Calculated properties

We ran r²SCAN on the Mn_Cu defect in Ta4CuGa (No. 97) (1-in-4 replacement) and found that its lattice constant a is 6.250 Å, its lattice parameter c is 5.017 Å, its average distance from the impurity site to the 10 nearest atoms is 2.610 Å and its per-atom volume change ΔV/V_0 is -0.022 %.
We ran r²SCAN on the Y_La defect in LaCuHf2N4 (No. 63) (1-in-6 replacement) and found that its lattice constant a is 3.293 Å, its unit-cell parameter b is 10.92 Å, its lattice parameter c is 11.19 Å, its average distance from the impurity site to the 2 nearest atoms is 2.321 Å and its per-atom volume change ΔV/V_0 is -0.808 %.
We ran r²SCAN on the Rh_Ni defect in wolframite-type NiMoO4 (1-in-4 replacement) (remark: not the ground state) and found that its lattice constant a is 4.564 Å, its unit-cell parameter b is 5.659 Å, its lattice parameter c is 4.900 Å, its average distance from the impurity site to the 6 nearest atoms is 2.033 Å and its per-atom volume change ΔV/V_0 is 0.576 %.
We ran r²SCAN on Ca6LaTe8 (No. 139) and found that its lattice constant a is 9.021 Å and its lattice parameter c is 12.76 Å.
We ran r²SCAN on the Cd_Ga defect in La2Ag3GaAl4 (No. 115) (1-in-4 replacement) and found that its lattice constant a is 4.433 Å, its lattice parameter c is 10.82 Å, its average distance from the impurity site to the 4 nearest atoms is 2.711 Å and its per-atom volume change ΔV/V_0 is 0.737 %.
When half-Heusler TiCoAs is calculated with HSE06, the lattice constant a is 5.527 Å, the density is 7.149 g/cm3, the mean NN distance is 2.393 Å and the average nearest-neighbor distance around Co (CN = 8) is 2.393 Å.
When willemite-II Si3N4 is calculated with r²SCAN, the lattice constant a is 6.442 Å.
When the S_Cl defect (4-fold site) in KCdCl3 (No. 74) (1-in-18 replacement) is calculated with HSE06, the lattice constant a is 7.236 Å, the unit-cell parameter b is 10.31 Å, the lattice parameter c is 7.367 Å, the average distance from the impurity site to the 2 nearest atoms is 2.559 Å and the per-atom volume change ΔV/V_0 is 0.298 %.
We ran r²SCAN on Sr5InGe2 (No. 69) and found that its lattice constant a is 11.76 Å, its unit-cell parameter b is 11.76 Å and its lattice parameter c is 16.32 Å.
We ran r²SCAN on Pd substituting for Ti in baddeleyite-type TiO2 (P21/c) (1 in 8) and found that its lattice constant a is 4.846 Å, its unit-cell parameter b is 4.815 Å, its lattice parameter c is 5.125 Å, its average distance from the impurity site to the 7 nearest atoms is 2.103 Å and its per-atom volume change ΔV/V_0 is 1.936 %.
When the Cu_Hg defect (site 1 of 2) in ordered Hg0.75Zn0.25Te (No. 121) (1-in-12 replacement) is calculated with r²SCAN, the lattice constant a is 6.421 Å, the lattice parameter c is 12.74 Å, the average distance from the impurity site to the 4 nearest atoms is 2.607 Å and the per-atom volume change ΔV/V_0 is -2.562 %.
When the Ca_La defect in La4Si3 (No. 220) (x_Ca = 6.25%) is calculated with r²SCAN, the lattice constant a is 9.330 Å, the average distance from the impurity site to the 9 nearest atoms is 3.385 Å and the per-atom volume change ΔV/V_0 is -0.549 %.
We ran r²SCAN on the In_Sn defect (site 2 of 6) in Sn3GeSi2 (No. 8) (1-in-18 replacement) and found that its lattice constant a is 14.11 Å, its unit-cell parameter b is 4.283 Å, its lattice parameter c is 12.11 Å, its average distance from the impurity site to the 4 nearest atoms is 2.618 Å and its per-atom volume change ΔV/V_0 is -0.018 %.
We ran r2SCAN+D3(BJ) on WMoS2Te2 (P21/m) and found that its lattice constant a is 6.014 Å, its unit-cell parameter b is 3.251 Å and its lattice parameter c is 14.42 Å.
When the Po_Te defect in Ag2TeS2Se (No. 9) (1-in-8 replacement) is calculated with r²SCAN, the lattice constant a is 6.987 Å, the unit-cell parameter b is 11.79 Å, the lattice parameter c is 7.994 Å, the average distance from the impurity site to the 3 nearest atoms is 2.542 Å and the per-atom volume change ΔV/V_0 is 0.075 %.
When the Co_In defect in φ-AgIn2 (No. 140) (1-in-16 replacement) is calculated with r²SCAN, the lattice constant a is 6.900 Å, the lattice parameter c is 5.620 Å, the average distance from the impurity site to the 15 nearest atoms is 3.383 Å and the per-atom volume change ΔV/V_0 is -0.844 %.
When M-type LuTaO4 is calculated with HSE06, the lattice constant a is 6.922 Å, the unit-cell parameter b is 10.87 Å and the lattice parameter c is 5.029 Å.
We ran PBEsol on CoPt3Ni4 (Cm) and found that its lattice constant a is 15.20 Å, its unit-cell parameter b is 3.707 Å and its lattice parameter c is 3.590 Å.
When the B_C defect (site 2 of 2) in Rb2PtC4N4 (No. 15) (1-in-16 replacement) is calculated with HSE06, the lattice constant a is 7.686 Å, the unit-cell parameter b is 11.14 Å, the lattice parameter c is 11.39 Å, the average distance from the impurity site to its closest neighbour is 1.325 Å and the per-atom volume change ΔV/V_0 is 0.067 %.
When Sc2HfPd3Ge3 (No. 38) is calculated with r²SCAN, the lattice constant a is 3.867 Å, the unit-cell parameter b is 11.70 Å and the lattice parameter c is 6.771 Å.
When the O_F defect (next to 1 V) in Cs2VF4 (No. 139) (1-in-20 replacement) is calculated with r²SCAN (remark: not the ground state), the lattice constant a is 4.245 Å, the lattice parameter c is 14.77 Å and the per-atom volume change ΔV/V_0 is -0.557 %.
When Nb3VTe8 (No. 166) is calculated with rVV10 (remark: not the ground state), the lattice constant a is 7.447 Å, the lattice parameter c is 21.18 Å, the density is 6.615 g/cm3, the mean NN distance is 2.803 Å and the average interlayer spacing is 7.058 Å.
When Sn substituting for Sb (site 2 of 7) in Ga6Al2AsSb7 (Cm) (7.14% Sn) is calculated with r²SCAN, the lattice constant a is 29.34 Å, the unit-cell parameter b is 4.271 Å, the lattice parameter c is 7.427 Å, the average distance from the impurity site to the 4 nearest atoms is 2.620 Å and the per-atom volume change ΔV/V_0 is -0.057 %.
When Pb substituting for Ga in LiGaI4 (I-4) (1 in 5) is calculated with HSE06, the lattice constant a is 6.825 Å, the lattice parameter c is 11.52 Å, the average distance from the impurity site to the 4 nearest atoms is 2.940 Å and the per-atom volume change ΔV/V_0 is 4.155 %.
When the Br_Te defect in chalcopyrite AgInTe2 (1-in-16 replacement) is calculated with r²SCAN, the lattice constant a is 6.522 Å, the lattice parameter c is 12.93 Å, the average distance from the impurity site to the 4 nearest atoms is 2.962 Å and the per-atom volume change ΔV/V_0 is 0.778 %.
We ran r²SCAN on the Mg_Au defect in fluorite-type AuIn2 (1-in-8 replacement) and found that its lattice constant a is 6.615 Å, its average distance from the impurity site to the 8 nearest atoms is 2.940 Å and its per-atom volume change ΔV/V_0 is 1.892 %.
We ran r²SCAN on Pb substituting for Bi in MnBiSe2I (C2/m) (1 in 6) (remark: not the ground state) and found that its lattice constant a is 13.54 Å, its unit-cell parameter b is 4.118 Å, its lattice parameter c is 10.10 Å, its average distance from the impurity site to the 5 nearest atoms is 3.069 Å and its per-atom volume change ΔV/V_0 is -0.747 %.
We ran r²SCAN on Hf4C2AsS (No. 187) and found that its lattice constant a is 3.407 Å, its lattice parameter c is 12.20 Å, its density is 11.44 g/cm3, its mean NN distance is 2.403 Å and its closest atom–atom distance is 2.298 Å.
When the Se_S defect in ZnPS3 (No. 148) (1-in-24 replacement) is calculated with r2SCAN+D3(BJ), the lattice constant a is 5.948 Å, the lattice parameter c is 19.27 Å, the average distance from the impurity site to its closest neighbour is 2.182 Å and the per-atom volume change ΔV/V_0 is 0.741 %.
When Sn3Si4C3 (No. 8) is calculated with r²SCAN, the lattice constant a is 6.327 Å, the unit-cell parameter b is 3.653 Å and the lattice parameter c is 15.64 Å.
We ran HSE06 on the Se_O defect in MgAl2O4 spinel (x_Se = 3.12%) and found that its lattice constant a is 8.151 Å, its average distance from the impurity site to the 4 nearest atoms is 2.357 Å and its per-atom volume change ΔV/V_0 is 2.775 %.
When Ga16P2GeAs11Sb2 (No. 1) is calculated with r²SCAN, the lattice constant a is 7.993 Å, the unit-cell parameter b is 8.073 Å and the lattice parameter c is 13.41 Å.